Computed values

When an O vacancy near the interface of Al2O3 on Al0.25Ga0.75N(0001) (4.8 Å into the amorphous Al2O3 from interface 1, the Ga face, (0001), of Al0.25Ga0.75N against Al2O3, total charge 0, reaction: the O vacancy + H2 → 2 H on its cations) is calculated with r2SCAN (remark: one path at one site in one model; the products have a lower arrangement; only H's modes are counted; not checked against measurements), the change in forward barrier height due to zero-point energy, for hydrogen is -0.125 eV, the zero-point correction to the forward migration or reaction barrier for ²H is -0.088 eV, the zero-point energy correction to the reverse barrier for hydrogen is -0.073 eV, the ZPVE correction to the reverse reaction barrier with D is -0.051 eV, the ΔZPE of reaction for H is -0.052 eV and the reaction-energy shift from zero-point motion for ²H is -0.037 eV.